Calculated properties

hybrid DFT (HSE06) run on Sr4Zn3Si in Pmm2, neutral Zn vacancy (site 3 of 3), 32-atom cell, from the pure elements (remark: doubtful: it includes the strain energy of another functional's geometry) finished: defect formation energy = 0.62 eV
vdW-DF2 run on tetragonal V7Ge (100) surface in I4/mmm, thickness t = 10.5 Å finished: electron work function = 4.77 eV